First-principles data

Calculations on a substitutionally disordered alloy of MoxHf1−xSe2 (x = 0.95) (R3m, rhombohedral) with r2SCAN+rVV10 yield an enthalpy of formation of -0.8 eV/atom.
Calculations on Nd replacing Sn in herzenbergite (SnS) with r2SCAN+rVV10 with HSE06 band edges (remark: further charges may be stable; 4f levels left out) yield an E(+1/0) - E_VBM of 1.17 eV and an E_CBM - E(+1/0) of 0.00 eV.
Calculations on intermetallic Mg5In2(110) (Ibam, orthorhombic) (outermost layer Mg, subsurface In) with r2SCAN meta-GGA yield a surface formation energy of 0.6 J/m².
Calculations on interstitial Ni in 3C-SiC (F-43m, cubic) (at the defect's most favorable μ limit) with r2SCAN with HSE06 band edges (remark: further charges may be stable) yield a formation energy with the Fermi level at midgap of 4.20 eV.
Calculations on rubidium thallium tin sulfide (RbTlSnS2) (C2/m, monoclinic) with r2SCAN+rVV10 yield a computed bandgap energy of 1.1 eV.
With HSE06 hybrid DFT, we obtain for the (100) surface of Sr2CoNbO6 (Fm-3m) (ending in Sr2O2 over CoNbO4, from the bulk band edges) an ionization potential of 4.8 eV.
With HSE06 hybrid DFT, we obtain for Sr replacing Ag in silver indium sulfide (AgInS2) (R-3m, rhombohedral) an E(+1/0) - E_VBM of 0.90 eV and an E_CBM - E(+1/0) of 0.01 eV.
Calculations on the (110) surface plane of magnesium iridium gallium boride (Mg2Ir5GaB2) (P4/mbm, tetragonal) (outermost layer MgIr2, subsurface B) with r2SCAN meta-GGA yield an electron work function of 4.8 eV.